First-principles data

Crystal & Symmetry & Functional & Remark & Energy of mixing from HfSnO4 and HfGeO4 in the P21/m structure [meV/atom] \\
\hline
monoclinic ordered HfSn₀.₅Ge₀.₅O₄ & Pm & MACE-MPA-0+D3(BJ) (machine-learned potential) & doubtful: the cell and its end members may not have kept one structure & 41.20 \\